DFT results

Mg3MoO6 (R-3), tungsten atom occupying a molybdenum lattice site (site 1 of 2), site fraction 1/4 by r²SCAN → calculated widest gap near the Fermi level 2.906 eV, calculated gap between filled and empty levels 2.906 eV
Ti3MnRh2 (P4/mmm), Zr substituting for Ti (14-fold site), 1 in 12 by r²SCAN → substitution energy 0.55 eV
Ir2Si2U (100) surface (P4/nmm), 8.1 Å thick by TASK (remark: not the ground state) → density of states within about 0.2 eV of the Fermi level 0.818 states/eV per atom, spin polarisation near the Fermi level 29.84 %, largest spin moment on one atom 2.367 μB
CGeMn3 (R-3m), lead atom occupying a germanium lattice site, site fraction 1/7 by N12 (remark: doubtful: it includes the strain energy of another functional's geometry) → substitution energy 1.01 eV